c-diindium trioxide, Ca on the In site, charge +1, spin 1, on the In site with 6 O at a mean 2.18 Å, about Ci symmetry by HSE06 (remark: a lower, rearranged state exists) -> total spin-up minus spin-down population of the Ca atoms -0.01 electrons, total spin-up minus spin-down population of the In atoms -0.06 electrons, total spin-up minus spin-down population of the O atoms 2.07 electrons
diamond cubic elemental silicon [Fd-3m, no. 227], Ca interstitial, +1 charge state, S = 1/2, near-C3v symmetry by HSE06 (remark: probably depends on the cell's size) -> total spin-up minus spin-down population of the Ca atoms 0.07 electrons, total spin-up minus spin-down population of the Si atoms 0.93 electrons